When the insertion reaction HfI4 + GeH2 → Hf(GeH2I)I3 in the gas phase is calculated with ωB97M-V//ωB97X-D3(BJ) (remark: this method missed its lab check on transition metals' reaction enthalpies; the bond is only partly broken in the product), the molar reaction enthalpy Δ_rH at T = 298 K is -111.6 kJ mol⁻¹, the reaction Gibbs free energy (T = 100 °C, p = 1 bar) is -57.7 kJ mol⁻¹, the reaction Gibbs free energy (T = 200 °C, p = 1 bar) is -42.9 kJ mol⁻¹, the reaction Gibbs free energy (T = 300 °C, p = 1 bar) is -28.3 kJ mol⁻¹ and the reaction Gibbs free energy (T = 400 °C, p = 1 bar) is -13.8 kJ mol⁻¹.
We ran rev-vdW-DF2 on the reaction Ir(cod)(Cp)* → Ir(cod)* + (Cp)* on Ir(111) precovered with 7.4 O per nm² (1.61 nm² cell, cod: 1,5-cyclooctadiene) (remark: this method missed its lab check on clean surfaces' barriers; DFT didn't follow the whole path) and found that its activation barrier relative to the adsorbed reactant is 1.79 eV.
When the O–N complex (ON–NO) in Si2N2O (#36) (charge -1, spin 1/2, about C1 symmetry, nucleus: N with 2 Si at 1.61 to 1.62 Å, part of the defect, 4.41 Å from the atom with the most spin) is calculated with PBEsol on HSE06 geometries (remark: this charge is never the stable one), the a_iso(¹⁴N) is 0.03 MHz, the dipolar hyperfine coupling T of ¹⁴N (A∥ = A_iso + 2T) is 0.16 MHz, the ¹⁴N nuclear quadrupole coupling constant is 0.82 MHz and the spin density integrated over the atom's Voronoi cell is 0.003 electrons.
We ran HSEsol on the Hf–Ca complex (HfY–CaY) in cubic Y2O3 (energetically preferred configuration in each charge state) (remark: the supercell may bias an open shell's anisotropy; unreliable, as a carrier is only weakly bound; not checked against measurements) and found that its min. slope of formation energy vs. (001) biaxial tensile strain across orientational variants of the defect, q = -1, E_F = VBM is 22 meV/%, its maximum dE_f/dε over defect orientations for biaxial tensile strain in the (001) plane, q = -1, E_F at the VBM is 32 meV/%, its strain sensitivity of the defect formation energy under [110] uniaxial tensile stress, signed minimum over orientations (q = -1, Fermi level at VBM) is -4 meV/% and its formation energy change per unit tensile strain under [110] uniaxial stress, highest value over orientations, q = -1, E_F at the valence band maximum is 26 meV/%.
When a free-standing (100) slab of polar orthorhombic (Pca21) ZrO2 with 6 cation layers (polar axis c, 1×2 cell, bare, doped with 1 Al for Zr and 1 F for O per 51 Å² cell, dopants in the middle layers) is calculated with r²SCAN+rVV10 (remark: not checked against measurements; the doped film is only metastable), the shortest Al–F distance is 1.92 Å and the mean per-bond change in bond vector at large distances from the dopants is 0.04 Å.
We ran r²SCAN on HSE06 geometries on the Si–Al complex (SiHf–AlHf) in polar orthorhombic HfO2 (#29) (charge 0, spin 1/2, about C1 symmetry, nucleus: Al with 5 O at 1.86 to 1.95 Å, part of the defect, 1.95 Å from the atom with the most spin) (remark: a lower, rearranged state exists; the electron may be partly the host's own; the isotropic part lacks core polarization) and found that its ²⁷Al isotropic hyperfine coupling constant is -24.9 MHz and its b(²⁷Al) = (A_∥ − A_iso)/2 is 0.67 MHz.
We ran binary-encounter-Bethe (BEB) theory on G0W0 levels//ωB97X-D3(BJ) on gaseous Nb(NtBu)F (name: (tert-butylimido)fluoroniobium) (remark: not checked against measurements) and found that its total electron impact ionisation cross-section at 50 eV is 19.8 Å², its total electron impact ionisation cross-section at 70 eV is 20.9 Å², its total electron impact ionisation cross-section at 100 eV is 20.4 Å², its total electron impact ionisation cross-section at 200 eV is 16.3 Å², its total electron impact ionisation cross-section at 500 eV is 9.66 Å² and its total electron impact ionisation cross-section at 1000 eV is 5.88 Å².
We ran HSE on the vacancy–Ca complex (VO–CaZr) in monoclinic ZrO2 (charge -1, spin 1/2, on the O site with 3 Zr at a mean 2.09 Å, about C1 symmetry, nucleus: O with 4 Zr at 2.10 to 2.27 Å, 4.97 Å from the atom with the most spin) and found that its N_p↑ − N_p↓ in the atom's PAW sphere is 0.004 electrons.
When the Mg–C complex (MgAl–CO) in sapphire (Al2O3) (spin-1/2 center with charge 0 and roughly C1 symmetry) is calculated with PBEsol on HSE06 geometries, the spin population summed over all Al atoms is 0.08 electrons, the spin population summed over all C atoms is 0.66 electrons, the spin population summed over all Mg atoms is 0.03 electrons and the spin population summed over all O atoms is 0.24 electrons.
We ran PW6B95-D3(BJ)//ωB97X-D3(BJ) on the insertion reaction GeH4 + SiHCl → GeH3SiH2Cl in the gas phase (remark: the same calculation in ωB97M-V missed its lab check on activation energies; a lower saddle may exist) and found that its ΔH‡(298 K) relative to separated reactants on the singlet surface is -0.5 kJ mol⁻¹.
When Ir diffusion by exchange with a vacancy in RuSi (#221) (occupying the Ru lattice site, associated with a missing Ru atom) is calculated with RPBE on r²SCAN geometries (remark: not checked against measurements), the binding energy of the solute–vacancy pair (positive values mean binding) is 0.22 eV.
We ran RPBE//r²SCAN+rVV10 on the reaction Zn(C2H5)2(g) → ZnC2H5* + C2H5* (dissociative adsorption) at the two atoms of one dimer (bare As and bare As) on clean GaAs(001) β2(2×4) (dimer in the top layer, surface cell of 2.55 nm²) (remark: r2SCAN+rVV10 missed its lab check on barriers) and found that its E_a (relative to the adsorbed state) is 1.31 eV, its apparent barrier referenced to separated reactants is 1.79 eV, its reverse barrier height E_b,rev is 1.73 eV and its overall energy barrier (largest rise from any state to a later one) is 1.79 eV.
When a single S-for-Mo substitution 2.4 Å deep in the Si-terminated (10-11) slab of hexagonal MoSi2 (sulfur relaxes away from the ideal site) is calculated with BEEF-vdW on rescaled rev-vdW-DF2 geometries (remark: the same calculation in rev-vdW-DF2 missed its lab check on pure metals; metastable, as a structure with a displaced host atom lies over 1 eV lower), the energy to replace one molybdenum atom with sulfur, using gaseous H2S minus H2 as the source and solid molybdenum as the sink is 3.88 eV and the energy of segregation from the corresponding site 4.6 Å deep to this site (negative if favorable) is -0.34 eV.
We ran HSE06 + transition-state theory with r²SCAN prefactors on a vacancy-trapped H atom on an O site in amorphous In–Ga–Sn–Zn–O, In:Ga:Sn:Zn = 2:1:1:2 (mean across sites) (remark: a learned potential made the glass; not checked against measurements) and found that its log₁₀ Γ (Γ in s⁻¹), minimum-barrier H hop between metal sites, charge +1, T = 100 °C is -6.5, its log₁₀ Γ (Γ in s⁻¹), minimum-barrier H hop between metal sites, charge +1, T = 250 °C is -0.7 and its log₁₀ Γ (Γ in s⁻¹), minimum-barrier H hop between metal sites, charge +1, T = 400 °C is 2.5.
When a Zr atom (in C9H17N2Zr; bonded to 2 N and 5 C, and to 2 N and Al of the surface) of reacted ZrCp(NMe2)3 (split into C9H17N2Zr (on Al and N) and C2H6N (on Al)) on pristine AlN (10-10) facet (θ = 0.59 nm⁻²) is calculated with PBEsol ΔSCF on r²SCAN+rVV10 geometries (remark: not checked against measurements; other products may be lower; less sure, as electrons probably drifted into a level that the hole pulls down; less sure for a transition metal in a compound), the Zr 3d5/2 core-level shift (CLS) vs. gas-phase CpZr(NMe2)3 Zr bonded to 3 N and 5 C is 1.24 eV.
We ran rev-vdW-DF2 on the band of the As-H stretch of AsH2 bonded to Si (the higher in wavenumber of 2 such; one mode per cell) at the reacting site after the step AsH3(g) → AsH2* + H* (at the two atoms of one dimer (bare Si and bare C)) on (2×1) reconstruction of clean Si(001) (A_cell = 2.4 nm²) (remark: the product may have lower forms) and found that its harmonic frequency is 2074 cm⁻¹.